First-principles data

Formula & Space group & Method & Result \\
\hline
monoclinic AuSc$_6$Se$_5$ & C2/m & DFT (r2SCAN) & EFG V$_{zz}$ (Au) 2.85 ×10²¹ V/m²; EFG asymmetry (Au) 0.84; abs(C$_Q$) for Au 37.8 MHz; highest Au NQR frequency 21.0 MHz \\
Ti2TaAu & P4/mmm & DFT (r2SCAN) & EFG V$_{zz}$ (Au) -29.3 ×10²¹ V/m²; EFG asymmetry (Au) 0.00; abs(C$_Q$) for Au 388 MHz; highest Au NQR frequency 194 MHz \\
Sr2IrN & P4/mmm & r2SCAN+rVV10 & EFG V$_{zz}$ (Ir) -56.8 ×10²¹ V/m²; EFG asymmetry (Ir) 0.00 \\
triclinic C$_{14}$H$_{15}$F$_6$IrO & P$\bar{1}$ & r2SCAN+rVV10 & EFG V$_{zz}$ (Ir) -21.0 ×10²¹ V/m²; EFG asymmetry (Ir) 0.18; abs(C$_Q$) for Ir 415 MHz; highest Ir NQR frequency 209 MHz; EFG V$_{zz}$ (O) 1.27 ×10²¹ V/m²; EFG asymmetry (O) 0.84 \\
NaLiHg2Cl6 & R-3 & r2SCAN+rVV10 & EFG V$_{zz}$ (Hg) 51.8 ×10²¹ V/m² \\
Ti2FeIr2AuAl2 & P-4m2 & DFT (r2SCAN) & EFG V$_{zz}$ (Au) 5.41 ×10²¹ V/m²; EFG asymmetry (Au) 0.00; abs(C$_Q$) for Au 71.6 MHz; highest Au NQR frequency 35.8 MHz \\
tetragonal InPt$_2$Zn & I4/mmm & DFT (r2SCAN) & EFG V$_{zz}$ (Pt) 13.3 ×10²¹ V/m²; EFG asymmetry (Pt) 0.00 \\
tetragonal Ag$_2$AuSbSe$_4$ & I$\bar{4}$ & r2SCAN+rVV10 & EFG V$_{zz}$ (Au) -3.58 ×10²¹ V/m²; EFG asymmetry (Au) 0.00; abs(C$_Q$) for Au 47.4 MHz; highest Au NQR frequency 23.7 MHz \\
rhombohedral Br$_8$HgK$_6$ & R$\bar{3}$ & r2SCAN+rVV10 & EFG V$_{zz}$ (Hg) -0.39 ×10²¹ V/m²; EFG asymmetry (Hg) 0.00 \\
tetragonal IrNPdSr$_2$ & P4/mmm & DFT (r2SCAN) & EFG V$_{zz}$ (Ir) -63.1 ×10²¹ V/m²; EFG asymmetry (Ir) 0.00 \\
tetragonal Cu$_4$PdPt$_4$ & I4/mmm & DFT (r2SCAN) & EFG V$_{zz}$ (Pt) 4.89 ×10²¹ V/m²; EFG asymmetry (Pt) 0.15 \\
tetragonal Ag$_6$AuGa & P4/mmm & DFT (r2SCAN) & EFG V$_{zz}$ (Au) 0.81 ×10²¹ V/m²; EFG asymmetry (Au) 0.00; abs(C$_Q$) for Au 10.7 MHz; highest Au NQR frequency 5.37 MHz \\